Computed values

At the r2SCAN+SOC level, Sr2AuSn (Amm2, #38) (in the Sr2AuAl lattice) shows a density of states within about 0.2 eV of the Fermi energy of 0.639 states/eV per atom and a ⟨vF⟩ of 3.623 10⁵ m/s. At the PET-OMat-S (machine-learned potential) level, Cu5Li4 (I4/mmm, #139) shows a volume per atom of 12.6 Å^3/atom.